DFT results

[r2SCAN] Ba2 Ca1 O6 Ta1 (space group #12), (001) plane strained biaxially by -1%: DOS within ~0.2 eV of E_F = 0.946 states/eV per atom, energy relative to the unstrained structure = 1.863 meV/atom, half-trace of the in-plane stress tensor (compression negative) = -1.734 GPa
[HSE06] Ca2MgCu2 (space group Immm): DOS within ~0.2 eV of E_F = 0.471 states/eV per atom, Hill-averaged shear modulus G_H = 17.00 GPa, isotropic Young's modulus in the Voigt–Reuss–Hill (VRH) scheme = 44.26 GPa, ν_VRH = 0.301, longitudinal sound velocity v_l (polycrystalline) = 4.312 km/s, polycrystalline shear wave velocity = 2.299 km/s
[SG4] Ag5 Sc1 (space group #12): DOS within ~0.2 eV of E_F = 0.477 states/eV per atom
[PBEsol] Au8 Ni1 (space group #139), +2% uniaxial strain parallel to [100]: DOS within ~0.2 eV of E_F = 0.398 states/eV per atom, energy relative to the unstrained structure = 1.266 meV/atom, axial stress under uniaxial loading (tensile positive) = 1.105 GPa
[vdW-DF-C09] Ir2 Mg1 Sc4 (space group #166), lattice fixed to that of Sc4Ir2Zn: DOS within ~0.2 eV of E_F = 0.837 states/eV per atom
[PBEsol] La1 Mg1 Pd1 (space group #189): DOS within ~0.2 eV of E_F = 0.703 states/eV per atom
[LDA] Ag3 Pd4 Ta2 (space group #12): DOS within ~0.2 eV of E_F = 0.336 states/eV per atom
[AM05] Pt3 Sn1 Zn2 (space group #164): DOS within ~0.2 eV of E_F = 0.424 states/eV per atom
[MGGAC] Ag2 Al5 Co1 Cu2 (space group #8): DOS within ~0.2 eV of E_F = 0.281 states/eV per atom
[PBEsol] Co1 Ge2 Ni1 Si2 (space group #160), (0001) plane strained biaxially by +1%: DOS within ~0.2 eV of E_F = 0.237 states/eV per atom, energy relative to the unstrained structure = 2.268 meV/atom, half-trace of the in-plane stress tensor (compression negative) = 2.613 GPa
[HSE06] C4 Ta1 Ti1 W2 (space group #10): DOS within ~0.2 eV of E_F = 0.263 states/eV per atom
[r²SCAN+rVV10] Nb3S2Te4 (space group P3m1): DOS within ~0.2 eV of E_F = 1.037 states/eV per atom
[LDA] N2 Sc3 Sn2 Ti1 (space group #156), (0001) plane strained biaxially by +0.8%: DOS within ~0.2 eV of E_F = 0.415 states/eV per atom
[rMS-RPBEl] Al5 Cd1 Sr4 (space group #38): DOS within ~0.2 eV of E_F = 0.603 states/eV per atom
[HSE06] Co1 Fe1 Ga2 Ir2 Zr2 (space group #115): DOS within ~0.2 eV of E_F = 0.125 states/eV per atom, spin polarization around the Fermi energy = 96.96 %, Hill-averaged shear modulus G_H = 95.96 GPa, isotropic Young's modulus in the Voigt–Reuss–Hill (VRH) scheme = 247.3 GPa, C11 = 336.0 GPa, C12 = 102.5 GPa
[r2SCAN] TiNiAl6 (space group C2/m), at 10 GPa: DOS within ~0.2 eV of E_F = 0.363 states/eV per atom